First-principles data

HSE06 hybrid DFT gives Al2SbAs (Cmmm, orthorhombic) (superlattice with 3/3 periodicity) an E_onset (α = 10 μm⁻¹) of 2.892 eV, a spectral reflectance at 589 nm of 28.36 %, a refractive index at 589 nm of 3.278, an optical extinction coefficient at a wavelength of 589 nm of 0.042, a refractive index at 193 nm of 1.444 and an optical extinction coefficient at a wavelength of 193 nm of 2.696.

PET-OMat-S (machine-learned potential) gives Ta2AsP (Imm2, orthorhombic) (superlattice with 3/3 periodicity) a ΔEf of -0.71 eV/atom.

SevenNet-0 (machine-learned potential) gives Sc4CoZnAl2 intermetallic (R-3m, rhombohedral) a ΔEf of -0.42 eV/atom.

r2SCAN meta-GGA gives NbNiPd intermetallic (Pmmm, orthorhombic) (superlattice with 1/1 periodicity) a Ni–neighbour distance averaged over the 12 closest atoms of 2.708 Å.